AlGa₃La₃ (space group P1̄), V_Al⁰ defect, supercell of 28 atoms by r2SCAN meta-GGA -> density of states within about 0.4 eV of the Fermi energy 0.701 states/eV per atom
Cr₂Ti₃Si₃ (space group P6₃/mcm), V_Si⁰ defect, 32-atom host supercell, chemical potentials taken from the elemental phases by HSE06 hybrid DFT (remark: doubtful: it includes the strain energy of another functional's geometry) -> formation energy E_f 3.7 eV